Calculations on an N dangling bond (backed by two Si) with added H near the interface of SiO2 on Si3N4 (model 2) (at a depth of 1.2 Å in amorphous Si3N4 from interface 2) with r2SCAN (remark: one site in one model; shallow levels aren't counted; a lower structure may be missing) yield an equilibrium charge state over the entire bandgap of amorphous Si3N4 of 0.00 e.